Computed values

BaSiN<sub>2</sub> in I-42d was studied in r2SCAN50, where its median energy of the optical transitions equals 11.56 eV.

Within hybrid DFT (HSE06), a (110)-oriented surface of Sc<sub>2</sub>NiGa in P4/mmm (6.8 Å film) (remark: doubtful: it includes the strain energy of another functional's geometry) is found to have a surface energy of 1.36 J/m2.

RbKMn<sub>2</sub>Cl<sub>6</sub> in Cmmm was studied in WC (remark: doubtful: it includes the strain energy of another functional's geometry), where its energy of formation equals -1.43 eV/atom.

Sc6Zn6Sn2Si in C2/m was studied in OFR2, where its density of states within about 0.4 eV of the Fermi level equals 0.678 states/eV per atom.